FeZnY2O6 in P21/c, #14, element: Fe by r2SCAN, contact part → contact hyperfine field at Fe 14.8 T
FeAgCl5 in P-1, #2, element: Fe by r2SCAN+rVV10, contact part → contact hyperfine field at Fe 18.1 T
γ-iron orthosilicate in Fd-3m, #227, element: Fe by r2SCAN, contact part → contact hyperfine field at Fe 28.0 T